DFT results

Compound	Space group	Method	Result
YInBr4	C2/m	r2SCAN+rVV10	b-axis electron effective mass 0.43 m_e; electron m* (∥ a) 1.2 m_e
BrClHg2P	C2/m, #12	r2SCAN+rVV10	effective electron mass at 9° to the ab-plane normal 0.28 m_e; b-axis electron effective mass 0.33 m_e; electron effective mass along a direction 9° from [100] 0.39 m_e
InHCl4	C2/c	r2SCAN+rVV10	electron effective mass m_e* at 5° to [101] 0.61 m_e; electron effective mass m_e* at 2° to [10−1] 0.95 m_e; b-axis electron effective mass 1.1 m_e
Ag2BInSe4	I-4, #82	r2SCAN	conduction-band effective mass parallel to the ab plane 0.13 m_e; electron m* (∥ c) 0.12 m_e
Cd2Rb2S4Sr	C2/m, #12	r2SCAN+rVV10	b-axis electron effective mass 0.27 m_e; electron m* (∥ a) 0.31 m_e; effective mass of electrons along the ab-plane normal 0.37 m_e
Nd3MnAlS7	P63	r2SCAN	conduction-band effective mass parallel to the ab plane 6.5 m_e; electron m* (∥ c) 1.6 m_e
O3PuV	P-1, #2	r2SCAN+U	electron m* (∥ c) 4.3 m_e
AlCdCl6Na	P312, #149	r2SCAN+rVV10	conduction-band effective mass parallel to the ab plane 0.44 m_e; electron m* (∥ c) 0.52 m_e